DFT results

Crystal	Symmetry	Case	Functional	Electron work function [eV]
rutile CrO2	P42/mnm	(100) surface, 8.8 Å film	DFT (PBEsol)	6.02
Ni2CuSn (100)	Ama2	4.3 Å thick film	DFT (PBE)	4.54
Hf2Pd (110)	I4/mmm	6.9 Å thick film	DFT (PBEsol)	3.95
TiCo3	-	(111) film, about 8 Å thick, with Rh for the outermost Co	DFT (PBEsol)	5.10